formula  symmetry  case  functional  remark  E_f [eV]
CsSc3Cu2Te6  C2/m, no. 12  neutral Te vacancy (V(Te)) (next to 4 Sc), supercell size: 36 atoms, reference: pure elements  DFT-HSE06  doubtful: it includes the strain energy of another functional's geometry  3.91
Ca2Pd3Si  R-3m  neutral Ca vacancy, 24-atom cell, from the pure elements  r²SCAN+SOC  doubtful: it includes the strain energy of another functional's geometry  1.31